Within r2SCAN, TiFeGe (space group I4/mmm, #139) is found to have a permittivity at 633 nm (ε1) of 2.2 and a permittivity at 633 nm (ε2) of 20.
Within r2SCAN, Mg2Pd5Te (space group Pbam) is found to have a permittivity at 633 nm (ε1) of -5.5 and a permittivity at 633 nm (ε2) of 21.
Within r2SCAN, rock-salt HfN is found to have a permittivity at 633 nm (ε1) of -17 and a permittivity at 633 nm (ε2) of 1.6.
Within r2SCAN, Pd<sub>2</sub>CuZn<sub>3</sub>Ga<sub>3</sub> (space group P-62m, #189) is found to have a permittivity at 633 nm (ε1) of -12 and a permittivity at 633 nm (ε2) of 26.
Ca2MgZn3Si4 (space group P-4m2) was studied in r2SCAN, where its permittivity at 633 nm (ε1) equals 14 and its permittivity at 633 nm (ε2) equals 17.
YMg<sub>4</sub>Ag<sub>5</sub> (space group P4/mmm, #123) was studied in r2SCAN, where its permittivity at 633 nm (ε1) equals -10 and its permittivity at 633 nm (ε2) equals 11.
Sr<sub>2</sub>CaPd<sub>4</sub>Bi<sub>3</sub> (space group P-4m2, #115) was studied in r²SCAN+rVV10, where its permittivity at 633 nm (ε1) equals -0.37 and its permittivity at 633 nm (ε2) equals 11.
Within r2SCAN, Ba<sub>4</sub>Au<sub>3</sub> (space group C2/m, #12) is found to have a permittivity at 633 nm (ε1) of -7.7 and a permittivity at 633 nm (ε2) of 7.2.
Within r²SCAN+rVV10, K<sub>4</sub>Sb<sub>3</sub> (space group Cmcm, #63) is found to have a permittivity at 633 nm (ε1) of 10 and a permittivity at 633 nm (ε2) of 4.2.
Within r2SCAN, Zr5Pd9P7 (space group Amm2) is found to have a permittivity at 633 nm (ε1) of 4.4 and a permittivity at 633 nm (ε2) of 19.
Within r²SCAN+rVV10, BaSrSn<sub>2</sub>Sb (space group Imm2, #44) is found to have a permittivity at 633 nm (ε1) of 5.1 and a permittivity at 633 nm (ε2) of 13.
Y<sub>2</sub>RhAl<sub>3</sub> (space group R-3m, #166) was studied in r2SCAN, where its permittivity at 633 nm (ε1) equals -8.1 and its permittivity at 633 nm (ε2) equals 16.